Calculations on GeInKO$_{6}$Si in C2 with HSE06 yield a KInGe$_{2}$O$_{6}$–KInSi$_{2}$O$_{6}$ mixing energy (C2/c endmembers as reference) of 3.465 meV atom⁻¹. Calculations on K2In2SiGe3O12 in P1 with HSE06 yield a KInGe$_{2}$O$_{6}$–KInSi$_{2}$O$_{6}$ mixing energy (C2/c endmembers as reference) of 2.538 meV atom⁻¹.